gaseous YMeCl2, name: dichloro(methyl)yttrium
functional: CCSD(T)//ωB97X-D3(BJ)
remark: not checked against measurements
vertical IP: 9.55 eV
adiabatic ionisation energy: 8.62 eV
vertical EA: 1.10 eV
electron affinity (adiabatic): 1.29 eV
VDE of the anion: 1.43 eV

gaseous Hf(MeCp)Me(OMe), name: methoxo(methyl)(methylcyclopentadienyl)hafnium
functional: ωB97M-V//ωB97X-D3(BJ)
remark: not checked against measurements
vertical IP: 5.83 eV
adiabatic ionisation energy: 5.69 eV
vertical EA: 0.02 eV

gaseous TaMe, name: methyltantalum
functional: CCSD(T)//ωB97X-D3(BJ)
remark: not checked against measurements
vertical IP: 7.00 eV
adiabatic ionisation energy: 6.99 eV
vertical EA: 0.54 eV
electron affinity (adiabatic): 0.63 eV
VDE of the anion: 0.68 eV

gaseous PhNMe2, name: N,N-dimethylaniline
functional: PBE0-D3(BJ)//ωB97X-D3(BJ)
vertical IP: 7.19 eV
adiabatic ionisation energy: 7.03 eV

gaseous HfFCl3, name: trichlorofluorohafnium
functional: PBE0-D3(BJ)//ωB97X-D3(BJ)
remark: not checked against measurements
vertical IP: 11.61 eV
adiabatic ionisation energy: 11.32 eV
vertical EA: 0.29 eV
electron affinity (adiabatic): 0.98 eV
VDE of the anion: 2.36 eV

gaseous SiH(OEt)3, name: triethoxysilane
functional: B2GP-PLYP-D3(BJ)//ωB97X-D3(BJ)
remark: not checked against measurements
vertical IP: 10.20 eV
adiabatic ionisation energy: 9.54 eV

gaseous CoF2, name: cobalt difluoride
functional: CCSD(T)//ωB97X-D3(BJ)
remark: not checked against measurements
vertical IP: 11.43 eV
adiabatic ionisation energy: 11.16 eV

gaseous SeBr, name: selenium monobromide
functional: PBE0-D3(BJ)//ωB97X-D3(BJ)
remark: not checked against measurements
vertical IP: 9.13 eV
adiabatic ionisation energy: 9.06 eV
vertical EA: 2.25 eV
electron affinity (adiabatic): 2.35 eV
VDE of the anion: 2.44 eV

gaseous Zr(OH)4, name: tetrahydroxozirconium
functional: r²SCAN-D4//ωB97X-D3(BJ)
remark: not checked against measurements
vertical IP: 10.05 eV
adiabatic ionisation energy: 9.94 eV

gaseous ScCl3(PH3), name: trichloro(phosphine)scandium
functional: CCSD(T)//ωB97X-D3(BJ)
remark: not checked against measurements
vertical IP: 11.17 eV
adiabatic ionisation energy: 10.18 eV
vertical EA: 0.21 eV
electron affinity (adiabatic): 0.92 eV
VDE of the anion: 1.49 eV

gaseous MoCl2Br, name: bromodichloromolybdenum
functional: B2GP-PLYP-D3(BJ)//ωB97X-D3(BJ)
remark: not checked against measurements
vertical IP: 8.86 eV
adiabatic ionisation energy: 8.71 eV
vertical EA: 1.79 eV
electron affinity (adiabatic): 2.47 eV
VDE of the anion: 3.07 eV

gaseous ZnHBr, name: bromohydridozinc
functional: ωB97M-V//ωB97X-D3(BJ)
remark: not checked against measurements
vertical IP: 10.63 eV
adiabatic ionisation energy: 10.45 eV
electron affinity (adiabatic): 0.35 eV
VDE of the anion: 1.42 eV